Calculated properties

- Al(CH3)3* + MoOCl3* → Al(CH3)3Cl* + MoOCl2* on Mo(110): harmonic transition-state theory on rev-vdW-DF2 (remark: this method missed its lab check on barriers; a pose with a barely broken bond is lower; only an estimate, as no saddle converged) log10 of the site-normalized backward rate constant in s⁻¹ at unit coverages, 300 °C 9.6
- elementary step SiH3OH* + * → SiH2OH* + H* on Ru(10-11): harmonic transition-state theory on rev-vdW-DF2 (remark: this method missed its lab check on barriers; it probably has a faster way to split; no saddle, as the path falls straight to the products; a reactant or product has no intact minimum; further bonds break past the saddle) log10 of the site-normalized backward rate constant in s⁻¹ at unit coverages, 300 °C 5.9
- the reaction SiIOH* → SiOH* + I* on Si-terminated tetragonal MoSi2(112): harmonic transition-state theory on optB88-vdW//rev-vdW-DF2 (remark: the same calculation in rev-vdW-DF2 missed its lab check on barriers; the surface itself rearranges) log10 of the site-normalized backward rate constant in s⁻¹ at unit coverages, 300 °C 9.8
- the reaction CH3O* → HCHO* + H* on Si-terminated C49-TiSi2(021) (axes a < c < b): harmonic transition-state theory on optB88-vdW//rev-vdW-DF2 (remark: the same calculation in rev-vdW-DF2 missed its lab check on barriers; the surface itself rearranges) log10 of the site-normalized backward rate constant in s⁻¹ at unit coverages, 300 °C 1.7